First-principles data

RPBE//r2SCAN+rVV10 gives the etch step *AsH + HF(g) → F (on 1 In) + *AsH-H (HF splitting its H-F bond; once the site has reacted with 1 HF) on bare InAs(110) (1.57 nm² cell) (remark: not checked against measurements; a higher saddle may lie on the way; the product is barely a minimum; the saddle covers only a later part of the step; the saddle covers only part of the step) an E_a (reverse) of 0.06 eV.